DFT results

[r²SCAN ΔSCF on r²SCAN+rVV10 geometries] silicon (100) surface in the 2×1 reconstruction with one chlorine atom bonded to each dimer atom, C atom (in C4H10Ga; bonded to 3 H and C; one of 2 alike) of reacted GaEt3 (split into C4H10ClGa (with Cl from the slab, with no bond to the surface) and C2H5 (on Si)), at a coverage of 0.85/nm² (remark: its lab check passed, but had no case like this; other products may be lower): core-level C 1s binding energy (from the vacuum level of the adsorbate-free surface, calibrated to one measured line) = 289.52 eV